{"compound": "monoclinic K2Ce2MnSe6 (potassium cerium manganese selenide)", "space_group": "C2/m", "method": "r2SCAN+rVV10", "μ_Ce [μ_B]": 0.18, "μ_Mn [μ_B]": 4.39}
{"compound": "tetragonal Ni6IrZn intermetallic", "space_group": "P4/mmm", "method": "DFT-r2SCAN", "μ_Ir [μ_B]": 0.84, "μ_Zn [μ_B]": -0.03}